First-principles data

1. ScSbSeTe<sub>2</sub> in No. 160: vdW-DF-C09 formation enthalpy -0.82 eV/atom
2. Li<sub>4</sub>Ti<sub>2</sub>SiGeO<sub>10</sub> in No. 115: MACE-MPA-0 (machine-learned potential) formation enthalpy -2.67 eV/atom
3. L12 Ni3Fe in Pm-3m: PBE formation enthalpy -0.09 eV/atom
4. In<sub>2</sub>PBi in No. 160: PET-MAD-S 1.6 (machine-learned potential) formation enthalpy -0.14 eV/atom
5. MnFe5 in P-3m1: optB86b-vdW formation enthalpy 0.04 eV/atom
6. Ta<sub>3</sub>W<sub>2</sub>C<sub>5</sub> in No. 71: PBEsol formation enthalpy -0.32 eV/atom
7. SnPtSe<sub>4</sub> in No. 74: PET-OMat-S (machine-learned potential) formation enthalpy -0.39 eV/atom
8. Zr<sub>3</sub>Si<sub>3</sub>N<sub>8</sub> in No. 166: revPBE formation enthalpy -0.82 eV/atom
9. Mn<sub>8</sub>Ru<sub>4</sub>SiGe<sub>3</sub> in No. 215: PBEsol (remark: doubtful) formation enthalpy -0.24 eV/atom
10. Tl3InGa2C3 in P-62m: MACE-MPA-0 (machine-learned potential) (remark: doubtful: it relaxed to a cell whose proportions differ from the given one's by over 8%) formation enthalpy 0.76 eV/atom
11. ScGa<sub>2</sub>Al<sub>3</sub>N<sub>6</sub> in No. 12: RPBE (remark: doubtful: it includes the strain energy of another functional's geometry) formation enthalpy -0.89 eV/atom
12. IrPd<sub>2</sub>NiGe<sub>2</sub> in No. 129: PET-OMat-S (machine-learned potential) formation enthalpy -0.33 eV/atom
13. Au<sub>4</sub>In<sub>4</sub>Sn<sub>3</sub>Sb in No. 6: PBEsol formation enthalpy -0.18 eV/atom
14. Bi<sub>5</sub>SbTe<sub>9</sub> in No. 8, two-dimensional (2D) nanosheet, 1L: PET-MAD-S 1.6+D3(BJ) (machine-learned potential) formation enthalpy -0.20 eV/atom
15. HgZnSeTe in No. 156: r2SCAN formation enthalpy -0.43 eV/atom
16. Ba<sub>3</sub>SrF<sub>4</sub>Cl<sub>4</sub> in No. 107: PBE+SOC (remark: doubtful: it includes the strain energy of another functional's geometry) formation enthalpy -3.59 eV/atom